{"compound": "La6Ga2Si", "space_group": "Immm", "method": "r²SCAN", "mean La Bader volume [Å^3]": 30.0, "mean Ga Bader volume [Å^3]": 29.3, "mean Si Bader volume [Å^3]": 38.9}
{"compound": "K3SbSc2Te6", "space_group": "C2/m", "method": "r2SCAN+rVV10", "mean K Bader volume [Å^3]": 22.3, "mean Sc Bader volume [Å^3]": 12.2, "mean Sb Bader volume [Å^3]": 24.5, "mean Te Bader volume [Å^3]": 46.8}
{"compound": "Ca8GaZn2", "space_group": "C2/m", "method": "r²SCAN", "mean Ca Bader volume [Å^3]": 19.8, "mean Zn Bader volume [Å^3]": 61.9, "mean Ga Bader volume [Å^3]": 66.4}
{"compound": "CdO4PbZn", "space_group": "Imma", "method": "r²SCAN", "mean Pb Bader volume [Å^3]": 13.8, "mean Cd Bader volume [Å^3]": 13.6, "mean Zn Bader volume [Å^3]": 11.9, "mean O Bader volume [Å^3]": 13.8}
{"compound": "Rh2PdIn4", "space_group": "I4/mmm", "method": "r²SCAN", "mean Rh Bader volume [Å^3]": 19.5, "mean Pd Bader volume [Å^3]": 19.2, "mean In Bader volume [Å^3]": 18.3}
{"compound": "Ge2IrSm", "space_group": "Immm", "method": "r²SCAN", "mean Sm Bader volume [Å^3]": 18.0, "mean Ir Bader volume [Å^3]": 22.7, "mean Ge Bader volume [Å^3]": 18.5}
{"compound": "Hf2Mn", "space_group": "Fd-3m", "method": "r²SCAN", "mean Hf Bader volume [Å^3]": 18.7, "mean Mn Bader volume [Å^3]": 20.1}
{"compound": "F7GeSc", "space_group": "P2_1/m", "method": "r²SCAN", "mean Sc Bader volume [Å^3]": 8.2, "mean Ge Bader volume [Å^3]": 5.4, "mean F Bader volume [Å^3]": 13.4}
{"compound": "AgHg2PO4", "space_group": "Pbam", "method": "r²SCAN", "mean Ag Bader volume [Å^3]": 19.5, "mean Hg Bader volume [Å^3]": 22.5, "mean P Bader volume [Å^3]": 2.9, "mean O Bader volume [Å^3]": 14.5}
{"compound": "CuO8P2Ti", "space_group": "P2_1/m", "method": "r2SCAN+U", "mean Cu Bader volume [Å^3]": 9.8, "mean Ti Bader volume [Å^3]": 7.1, "mean P Bader volume [Å^3]": 2.7, "mean O Bader volume [Å^3]": 14.7}
{"compound": "Sr3Fe2ScO9", "space_group": "P-3m1", "method": "r2SCAN+U", "mean Sr Bader volume [Å^3]": 15.5, "mean Fe Bader volume [Å^3]": 6.5, "mean Sc Bader volume [Å^3]": 7.8, "mean O Bader volume [Å^3]": 12.3}
{"compound": "CdAt3", "space_group": "C2", "method": "r2SCAN+rVV10", "mean Cd Bader volume [Å^3]": 23.9, "mean At Bader volume [Å^3]": 50.6}